Simulation summary

According to r2SCAN+rVV10, the band of the bend of SiH bonded to Ge and two Si (2 modes per cell) at the reacting site after the step Si2H6(g) → Si2H5* + H* (at the two atoms of one dimer (bare Si and bare Ge)) on otherwise H-covered Si(001)-2×1 (2.4 nm² cell) (remark: the product may have lower forms) has an ω_harm (lowest mode of the band) of 613 cm^-1 and a harmonic wave number of the uppermost mode in the band of 624 cm^-1. At the r2SCAN+rVV10 level, the band of the umbrella of CH3 bonded to N (4 modes per cell) at the reacting site before the step O-Hf(C5H5)(NMe2)2* → O-HfH(C5H5)(NMe2)* + MeN=CH2 (earlier: HfCp(NMe2)3 binds at O-H and loses NMe2 as HNMe2) on α-cristobalite SiO2(101) with a single-silanol density of 4.9 nm⁻² (cell area 1.6 nm²) (remark: such values missed their lab check in r2SCAN+rVV10) shows an ω_harm (lowest mode of the band) of 1426 cm^-1 and a harmonic wave number of the uppermost mode in the band of 1459 cm^-1.